Calculated properties

Within transition-state theory on rev-vdW-DF2//r2SCAN+rVV10, the reaction CoCp2 → Co(C5H5)* + C5H5* (CoCp2 = bis(cyclopentadienyl)cobalt) at a full inhibitor layer of butanethiol (bound by BuSH → C4H9S* + ½ H2; 5.7 per nm²), less one molecule per cell, on bare Ru(0001) (1.57 nm² cell, gas at 10 Pa) (remark: not checked against measurements; an upper limit; from a constrained structure, not a true saddle; the true top may be higher; with estimated vibrations) is found to have a log10 of the rate constant of the reaction from the adsorbed state in s⁻¹ (250 °C) of -5.3.
The reaction SiH2(NEt2)2 → SiH2(NEt2)* + NEt2* (SiH2(NEt2)2 = bis(diethylamino)silane) at a full inhibitor layer of butanethiol (bound by BuSH → C4H9S* + ½ H2; 6.1 per nm²) on clean (110) surface of tungsten (10 Pa gas pressure, 1.48 nm² cell) was studied in transition-state theory on optB88-vdW//r2SCAN+rVV10 (remark: not checked against measurements; from a constrained structure, not a true saddle; the final products' energy is unknown; the inhibitors move aside, over an unknown barrier; with estimated vibrations), where its log10 of the net rate per site in s⁻¹, ignoring competing reactions (150 °C) equals -107.9, its log10 of the net rate per site in s⁻¹, ignoring competing reactions (250 °C) equals -87.8 and its log10 of the net rate per site in s⁻¹, ignoring competing reactions (350 °C) equals -74.1.
HfCl4 adsorbed on a full inhibitor layer of HCOOH (bound by HCOOH + OH* → CHO2* + H2O; 6.7 per nm²) on a-HfO2 (6.7 OH/nm²) (10 Pa gas pressure, 1.19 nm² cell) was studied in transition-state theory on HSE06-D3(BJ)//r2SCAN+rVV10 (remark: not checked against measurements; one patch of a glass that a learned potential made; with estimated vibrations), where its log10 of the equilibrium fractional coverage by the intact molecule, ignoring reactions (250 °C) equals -2.7.
The reaction C6H11O* + H2 → C6H12O + H* at a full inhibitor layer of 3-hexyne (bound by hexyne + H* → C6H11*; 2.7 per nm²) on amorphous WO3 with an OH density of 4.1 nm⁻², as a model of native W oxide (10 Pa gas pressure, 1.46 nm² cell) was studied in transition-state theory on HSE06-D3(BJ)//r2SCAN+rVV10 (remark: r2SCAN+rVV10 missed its lab check on layers' densities and losses; one patch of a glass that a learned potential made), where its Arrhenius activation energy of the reaction from the adsorbed state (250 °C) equals 2.24 eV, its log10 of the rate constant of the reaction from the adsorbed state in s⁻¹ (250 °C) equals -10.5, its log10 of the reverse rate constant in s⁻¹ (250 °C) equals -0.7 and its log10 of the reaction probability per collision (250 °C) equals -24.4.
(ethylcyclopentadienyl)(pyrrolyl)ruthenium adsorbed on a full inhibitor layer of acetic acid (bound by AcOH → C2H3O2* + ½ H2; 5.6 per nm²) on bare TiN(100) (1.78 nm² cell) was studied in optB88-vdW//r2SCAN+rVV10 (remark: not checked against measurements; its electronic state is in doubt), where its molecular adsorption energy (negative if bound) equals -0.73 eV.
Within r2SCAN+rVV10, the reaction InCp → C5H4In* + H* (by C-H scission; InCp = (cyclopentadienyl)indium) at a full inhibitor layer of (dimethylamino)trimethylsilane (bound by SiMe3(NMe2) → SiC5H14N* + ½ H2; 2.0 per nm²) on clean (110) surface of molybdenum (slab cell with a surface area of 1.54 nm²) (remark: the inhibitors move aside, over an unknown barrier) is found to have a reacting C-H distance at the transition state of 1.45 Å, a reacting H-Mo distance at the transition state of 1.82 Å and a reacting C-Mo distance at the transition state of 2.19 Å.
The reaction Ru(acac)(CO)2* + H2 → RuH(CO)2* + Hacac on hydroxylated monoclinic ZrO2(-111), with 4.5 bridging OH per nm², carrying the product of Ru(acac)2(CO)2 → Ru(acac)(CO)2* + acac* (slab cell with a surface area of 1.33 nm²) was studied in r2SCAN+rVV10 (remark: not checked against measurements; the precursor's own reaction is doubtful), where its reaction energy (from the separated reactants to the adsorbed products) equals 1.21 eV, its reaction energy (from the separated reactants to the separated products) equals 1.77 eV and its desorption energy of the gaseous product equals 0.56 eV.
The reaction Ru(tmm)(CO)3 → Ru(tmm)(CO)2* + CO* (Ru(tmm)(CO)3 = tricarbonyl(trimethylenemethane)ruthenium) at a full inhibitor layer of hexanethiol (bound by HexSH → C6H13S* + ½ H2; 6.1 per nm²), less one molecule per cell, on clean (111) surface of copper (10 Pa gas pressure, 1.48 nm² cell) was studied in transition-state theory on rev-vdW-DF2//r2SCAN+rVV10 (remark: not checked against measurements; an unconfirmed saddle; the inhibitors move aside, over an unknown barrier; with estimated vibrations), where its log10 of the rate constant of the reaction from the adsorbed state in s⁻¹ (250 °C) equals -16.4.
The reaction Co(CO)3(NO) → Co(CO)2(NO)* + CO on amorphous SiO2 with 4.1 OH per nm² (1.45 nm² cell, gas at 10 Pa) was studied in transition-state theory on r2SCAN+rVV10 (remark: this method missed its lab check on sticking probabilities; one patch of a glass that a learned potential made; the slab has a lower form), where its log10 of the net rate per site in s⁻¹, ignoring competing reactions (150 °C) equals -10.4, its log10 of the net rate per site in s⁻¹, ignoring competing reactions (250 °C) equals -8.3, its log10 of the net rate per site in s⁻¹, ignoring competing reactions (350 °C) equals -6.8 and its log10 of the net rate per site in s⁻¹, ignoring competing reactions (450 °C) equals -5.7.
The reaction Ru(chd)(CO)2* + H2 → Ru(chd)(CO)(H2)* + CO on β-Si3N4(0001) with 6.0 OH and 6.0 NH per nm², carrying the product of Ru(chd)(CO)3 → Ru(chd)(CO)2* + CO (10 Pa gas pressure, 1.50 nm² cell) was studied in transition-state theory on r2SCAN+rVV10 (remark: not checked against measurements; the reference surface relaxed to a lower form; the slab has a lower form; with estimated vibrations), where its log10 of the prefactor of the reaction from the adsorbed state in s⁻¹ (250 °C) equals 11.0 and its log10 of the rate constant of the reaction from the adsorbed state in s⁻¹ (250 °C) equals -4.8.
Within ωB97M-V//r2SCAN+rVV10, MoO2Cl2 adsorbed on a full inhibitor layer of butylsilane (bound by SiH3(nBu) + H* → SiC4H11* + H2; 2.7 per nm²) on a-Al2O3 (7.2 OH/nm²) (slab cell with a surface area of 1.11 nm²) (remark: not checked against measurements; one patch of a glass that a learned potential made; the slab has a lower form) is found to have a molecular adsorption energy (negative if bound) of -0.83 eV.